DFT results

tetragonal Cu$_{2}$PSe$_{4}$ [No. 121], substitutional I impurity at the Se site (I$_\text{Se}$), substituted fraction x = 1/20 by BEEF-vdW (remark: doubtful: it includes the strain energy of another functional's geometry) -> ΔE$_{sub}$ 0.0 eV
monoclinic AuZn$_{5}$ [No. 11], (010) surface plane, 12.0 Å thick film by HSE12s -> calculated VBM–CBM gap 0.0 eV
coesite (SiO$_{2}$), substitutional vanadium impurity at the Si site (site 2 of 2), substituted fraction x = 1/8 by HSE -> unit cell dimension a 7.276 Å, lattice parameter b 12.49 Å, unit-cell parameter c 7.234 Å, doped-site bond distance d$_{avg}$, averaged over the 4 nearest neighbours 1.764 Å, relative change in volume per atom 3.397 %
Zr$_{3}$CoNi$_{2}$Al$_{3}$, (10-10) film, thickness ≈ 12 Å, indices referred to the ordered cell by GGA-PBEsol -> unit cell dimension a 3.505 Å, lattice parameter b 6.779 Å, mean NN distance 2.506 Å, vertical height h between the lowest and highest atoms 10.24 Å
SrZrO3 [Pnma], P substituting for O (site 2 of 2), 8.33% P by r²SCAN+D3(BJ)-ATM -> total spin moment per cell 1 Bohr magnetons, max. atomic spin moment m$_{s}$ 0.529 Bohr magnetons
monoclinic Ga$_{6}$AlBAs$_{8}$ [No. 6], neutral Al-on-Ga antisite defect (Al$_\text{Ga}$) (site 5 of 6), 64-atom cell, chemical potentials of the pure elements by HSE (remark: doubtful: it includes the strain energy of another functional's geometry) -> defect formation enthalpy ΔH$_{f}$ -0.3 eV
Y6Al2N [Fm-3m] by MS-PBEl -> DOS near E$_{F}$ (about ±0.4 eV) 0.750 states/eV per atom
monoclinic NaHgSe [No. 12], neutral Na-on-Hg antisite defect (Na$_\text{Hg}$), 24-atom cell, chemical potentials of the pure elements by PET-OMat-S (machine-learned potential) -> defect formation enthalpy ΔH$_{f}$ -0.2 eV